Computed values

With DFT-r2SCAN, we obtain for a neutral missing S atom in Na₂AsS₃ (space group C2/m, No. 12) a net magnetic moment of the vacancy supercell relative to the pristine supercell of 0.00 Bohr magnetons.

Calculations on a neutral missing Hf atom in Sr₃CaHf₄O₁₂ (space group Pm, No. 6) with DFT-r2SCAN yield a net magnetic moment of the vacancy supercell relative to the pristine supercell of 0.00 Bohr magnetons.

Calculations on a neutral missing O atom in Ag₂GeO₃ (space group P2₁2₁2₁, No. 19) with DFT-r2SCAN yield a net magnetic moment of the vacancy supercell relative to the pristine supercell of 0.00 Bohr magnetons.

Calculations on a neutral missing Al atom in Dy₂AlS (space group Cmcm, No. 63) with DFT-r2SCAN (remark: 4f moments left out) yield a net magnetic moment of the vacancy supercell relative to the pristine supercell of 0.00 Bohr magnetons.

With r2SCAN+U, we obtain for a neutral O vacancy in ScCrTeO6 (space group P-31c) a net magnetic moment of the vacancy supercell relative to the pristine supercell of 0.00 Bohr magnetons.

Calculations on a neutral missing Se atom in CsMo₃Se₃ (space group P6₃/m, No. 176) with DFT-r2SCAN yield a net magnetic moment of the vacancy supercell relative to the pristine supercell of 0.00 Bohr magnetons.

Calculations on a neutral missing S atom in Ga₂GeS (space group I-42d, No. 122) with DFT-r2SCAN yield a net magnetic moment of the vacancy supercell relative to the pristine supercell of 0.00 Bohr magnetons.

Calculations on a neutral missing N atom in Ti₄BN₂ (space group C2/m, No. 12) with DFT-r2SCAN yield a net magnetic moment of the vacancy supercell relative to the pristine supercell of 0.00 Bohr magnetons.